DFT results

formula & case & theory & remark & result \\
\hline
gas-phase reaction HfCl3(OiPr) → HfCl3 + OiPr & - & r2SCAN-D4//PBE0-D3(BJ) & not checked against measurements & bond dissociation enthalpy at 298 K 502.9 kJ/mol \\
reaction W((CH3)3CN)(N(CH3)2)2* → W((CH3)3CN)(N(CH3)2)* + N(CH3)2* on W(110) & - & rev-vdW-DF2 & this method puts whole depositions too far uphill & reaction energy (each species adsorbed separately) -0.48 eV \\
product complex for the gas-phase ligand-exchange reaction WCl$_{5}$ + Si$_{2}$H$_{6}$ → WHCl$_{4}$ + SiH$_{3}$SiH$_{2}$Cl & S = 1/2 & r2SCAN-D4//ωB97X-D3(BJ) & not checked against measurements; strong spin-orbit coupling is left out & enthalpy at 298 K relative to the separated reactants -10.4 kJ/mol \\
gas-phase reaction TaCl4(OiPr) → TaCl4 + OiPr & - & PBE0-D3(BJ) & not checked against measurements & bond dissociation enthalpy at 298 K 386.9 kJ/mol; reaction entropy at 298 K and 1 bar 183 J/(mol K) \\